compound, space group, theory, average volume per atom [Å³ per atom]
Rb2GeBr2I2, I4/mmm, DFT-PBEsol, 38